Computed values

Task: estimate the DFT-LDA result for Zn substituting for Fe in L12 Ni3Fe (Pm-3m) (25% Zn).
Answer: density of states within about 0.4 eV of the Fermi energy 0.838 states/eV per atom, spin polarization P close to the Fermi level -45.54 %, net spin magnetic moment per cell 14.81 Bohr magnetons and largest local magnetic moment (spin contribution) 2.716 Bohr magnetons